WMoSe3Te (space group P3m1) by r2SCAN+D3(BJ) -> unit-cell parameter a 3.358 angstrom, cell parameter along the c axis 13.29 angstrom
Bi2GaAlO6 (space group R3), magnesium dopant on a bismuth site (MgBi) (site 1 of 2), 1 in 8 by LDA -> unit-cell parameter a 5.351 angstrom, cell parameter along the c axis 13.21 angstrom, average distance from the dopant site to its 6 nearest neighbors 2.196 angstrom, relative variation of the volume per atom -1.974 %
InGa3TeSe3 (space group P3m1) by PBE+D3(BJ) -> unit-cell parameter a 3.920 angstrom, cell parameter along the c axis 16.21 angstrom
SnGe9Si2 (space group P3m1), gallium dopant on a tin site (GaSn), 1 in 4 by GGA-PBEsol -> unit-cell parameter a 4.001 angstrom, cell parameter along the c axis 19.91 angstrom, average distance from the dopant site to its 4 nearest neighbors 2.434 angstrom, relative variation of the volume per atom -1.101 %
gray As (space group R-3m) by GGA-PBEsol -> unit-cell parameter a 3.786 angstrom, cell parameter along the c axis 10.14 angstrom, calculated density 5.929 g/cm^3, mean NN distance 2.537 angstrom, average nearest-neighbor distance around As (CN = 6) 2.782 angstrom [measured: a = 3.76, c = 10.548 Å (α (metallic, rhombohedral), 299 K), density = 5.72 g/cm³ (A7, 298 K)]
VTaNbC3 (space group Imm2) by GGA-PBE -> unit-cell parameter a 3.105 angstrom, b 4.403 angstrom, cell parameter along the c axis 9.298 angstrom, calculated density 9.426 g/cm^3, mean NN distance 2.171 angstrom, shortest interatomic distance 2.155 angstrom
zirconia (ZrO2), (010) surface slab, about 10 Å thick by GGA-PBE -> unit-cell parameter a 5.128 angstrom, b 5.324 angstrom, mean NN distance 2.070 angstrom, separation of the outermost nuclei along the surface normal 9.404 angstrom
WMo (space group Cmmm) by GGA-PBEsol -> unit-cell parameter a 3.139 angstrom, b 4.445 angstrom, cell parameter along the c axis 4.447 angstrom, calculated density 14.97 g/cm^3, mean NN distance 2.721 angstrom, shortest interatomic distance 2.721 angstrom